Within r2SCAN meta-GGA, Ga2Al2SnO8 (C2/m) (-1% biaxial strain in the (100) plane) is found to have a theoretical smallest direct gap of 3.894 eV. Within DFT (PBEsol), TaNbO5 (P2/m, monoclinic) ((010)-plane biaxial strain: -1.5%, cell clamped out of plane) (remark: doubtful) is found to have a CBM effective mass of 0.61 m_0. Cd2SSe (P3m1, trigonal) (-0.75% [0001] uniaxial strain) was studied in Stillinger-Weber (force field), where its frequency of the lowest Γ-point optical mode (negative values denote imaginary frequencies) equals 85.07 cm⁻¹. θ-tantalum(III) nitride (P-6m2, hexagonal) ((0001)-plane biaxial strain: -4.5%, cell clamped out of plane) was studied in SCAN, where its electronic DOS in a window of about ±0.2 eV centered on the Fermi energy equals 0.027 states/eV per atom, its strain-induced change in total energy equals 136.6 meV/atom and its mean in-plane stress σ_∥ (positive = tensile) equals -50.18 GPa.